DFT results

compound & case & functional & remark & lower limit of log10 of the uptake rate on O-covered Mo over that on SiO2 (150 °C) & lower limit of log10 of the uptake rate on O-covered Mo over that on SiO2 (250 °C) & lower limit of log10 of the uptake rate on O-covered Mo over that on SiO2 (350 °C) & upper limit of log10 of the uptake rate on O-covered Mo over that on SiO2 (150 °C) & upper limit of log10 of the uptake rate on O-covered Mo over that on SiO2 (250 °C) & upper limit of log10 of the uptake rate on O-covered Mo over that on SiO2 (350 °C) \\
\hline
Mo(110), with half a layer of O in threefold hollows (2×1) versus amorphous SiO2 with 4.1 OH per nm² & initial uptake of RuO4 with no inhibitor, precursor at 10 Pa & transition-state theory on r2SCAN+rVV10 (no better than guessing on published processes) & this method missed its lab check on sticking probabilities; first steps on ideal surfaces, not a film's selectivity; one patch of a glass that a learned potential made; the limits are for a further step that takes 1 s or no time; the slab has a lower form; this approach missed its lab check on selectivity; uptake on O-covered Mo may be too high & 11.3 & 10.0 & 9.1 & 23.4 & 22.0 & 21.1 \\